Simulation summary

When NiAl (nickel monoaluminide) (space group Pm3̄m) (under equibiaxial tensile strain in the (111) plane, relaxed along the normal) is calculated with r2SCAN meta-GGA (remark: past the first instability in r2SCAN), the mean in-plane Cauchy stress at a biaxial strain of 22% is 30.6 GPa and the mean in-plane Cauchy stress at a biaxial strain of 24% is 29.8 GPa.

When Mo (space group Im-3m) (in biaxial tension in (111), equal strains in the plane, free along its normal) is calculated with r2SCAN meta-GGA (remark: past the first instability in r2SCAN), the mean in-plane Cauchy stress at a biaxial strain of 6% is 21.8 GPa, the mean in-plane Cauchy stress at a biaxial strain of 8% is 27.3 GPa, the mean in-plane Cauchy stress at a biaxial strain of 10% is 31.8 GPa, the mean in-plane Cauchy stress at a biaxial strain of 12% is 35.3 GPa, the mean in-plane Cauchy stress at a biaxial strain of 14% is 37.8 GPa and the mean in-plane Cauchy stress at a biaxial strain of 16% is 39.2 GPa.